Q: What does r²SCAN give for Pb₂HgCl₆ (C2/m) (NM calculation)?
A: The density is 5.37 g/cm³ and the cohesive energy is 2.70 eV/atom.